DFT results

compound & space group & case & functional & remark & result \\
\hline
RuF2Br2 & Cmmm & - & RPA@r2SCAN & not the ground state; doubtful: it includes the strain energy of another functional's geometry & ΔE$_f$ -1.03 eV atom⁻¹ \\
cubic MgNbCu$_4$ & F-43m & on the lattice of MgHfCu4 & PBEsol+DMFT & - & largest lasting magnetic moment of any d shell in the paramagnetic regime 0.734 Bohr magnetons; largest unscreened (instantaneous) d-shell local moment 2.012 Bohr magnetons; effective mass enhancement 1.350 \\